DFT results

The reaction HF(g) → HF(surface, split or whole) on hydroxylated anatase TiO2(001), with 4.7 terminal OH per nm², after adsorbing 1.6 HF per nm² (1.28 nm² cell) was studied in HSE06//r2SCAN+rVV10 (remark: not checked against measurements; a rebuilt layer, which a real surface needn't reach), where its cumulative average reaction energy up to this coverage, starting from zero equals -0.95 eV and its average reaction energy from 0.8 per nm² to this coverage equals -0.83 eV.
Within r2SCAN+rVV10, the reaction O(surface) + 2 HCl(g) → 2 Cl(surface) + H2O(g) on rearranged configuration of clean monoclinic HfO2(001) after Cl-for-O substitution (0.9 O nm⁻², 2 Cl per O) (lateral cell area of 1.05 nm²) (remark: not checked against measurements) is found to have a cumulative average reaction energy up to this coverage, starting from zero of -3.01 eV.
Within RPBE//r2SCAN+rVV10, the reaction OH(surface) + HCl(g) → Cl(surface) + H2O(g) on OH-covered am-SiO2 in a rearranged geometry, with 2.8 × 10¹⁴ OH/cm² replaced by Cl (lateral cell area of 1.45 nm²) (remark: not checked against measurements; a rebuilt layer, which a real surface needn't reach; one patch of a glass that a learned potential made) is found to have a cumulative average reaction energy up to this coverage, starting from zero of 0.16 eV and an average reaction energy from 1.4 per nm² to this coverage of 0.20 eV.
The reaction 1/2 H2(g) → H(surface) on initially clean Si(111)-(2×2) adatom–rest-atom surface after adsorption of 2.6 H atoms per nm² (lateral cell area of 1.53 nm²) was studied in rev-vdW-DF2//r2SCAN+rVV10 (remark: r2SCAN+rVV10 missed its lab check on metals; a rebuilt layer, which a real surface needn't reach), where its cumulative average reaction energy up to this coverage, starting from zero equals -0.88 eV and its average reaction energy from 1.3 per nm² to this coverage equals -1.00 eV.
The reaction HCl(g) → HCl(surface, split or whole) on initially bare Si0.5Ge0.5(100), with buckled dimers (p(2×2)), after adsorbing 0.8 HCl per nm² (lateral cell area of 1.23 nm²) was studied in HSE06//r2SCAN+rVV10 (remark: r2SCAN+rVV10 missed its lab check on metals; one random arrangement of the alloy), where its cumulative average reaction energy up to this coverage, starting from zero equals -2.26 eV.
The reaction Cl(g) → Cl(surface) on Cl/Al(111) with 14.5 Cl atoms nm⁻² adsorbed on the originally clean surface (lateral cell area of 0.83 nm²) was studied in r2SCAN+rVV10 (remark: this method missed its lab check; a rebuilt layer, which a real surface needn't reach), where its cumulative average reaction energy up to this coverage, starting from zero equals -3.63 eV.
The reaction O(surface) + 2 HF(g) → 2 F(surface) + H2O(g) on initially bare amorphous Al2O3 surface after substitution of 2 F for each of 9.9 O atoms per nm² (lateral cell area of 1.11 nm²) was studied in RPA@PBEsol//r2SCAN+rVV10 (remark: not checked against measurements; a rebuilt layer, which a real surface needn't reach; one patch of a glass that a learned potential made; the slab may be too thin), where its cumulative average reaction energy up to this coverage, starting from zero equals -1.69 eV.
Within r2SCAN+rVV10, the reaction NH2(surface) + 1/2 Cl2(g) → Cl(surface) + 1/2 N2(g) + H2(g) on β-Si3N4(0001) with 6.0 NH2 and 6.0 NH per nm², after replacing 2.0 NH2 per nm² by Cl (1.50 nm² cell) (remark: not checked against measurements) is found to have a cumulative average reaction energy up to this coverage, starting from zero of -0.45 eV.